DFT results

Formula; Symmetry; Functional; Remark; Result
Co1 Nb1 V1; Amm2, #38; r²SCAN; -; "rigidity modulus 72 GPa; elastic modulus (E) 192 GPa"
germanium monoarsenide; C2/m, #12; HSE06+D3; -; ΔH_f -0.04 eV/atom
Cu2 Si2 Zr1; I4/mmm, #139; r²SCAN; -; volume 14.2 Å^3/atom
Zn3GaO4; I-42m; r²SCAN; -; volume 12.2 Å^3/atom
Be1 Ge1 K2 Te4; I-42m, #121; r2SCAN+rVV10; -; "rigidity modulus 15 GPa; elastic modulus (E) 38 GPa"
Er4 Pd1 Te3; Cmmm, #65; r2SCAN+rVV10; 4f moments left out; net magnetic moment μ 0.00 μB per atom
KPt3Si; P4mm; r²SCAN; -; bulk modulus 129 GPa
Rh1 Sr1; R-3m, #166; r²SCAN; the magnetic order is undecided; "largest site-resolved magnetic moment 0.65 μ_B; magnetisation μ_0M 0.00 T; abs((N_↑ − N_↓)/(N_↑ + N_↓)) at E_F 0.00 %; FM stabilisation energy against the most favourable competing order -2 meV per magnetic atom"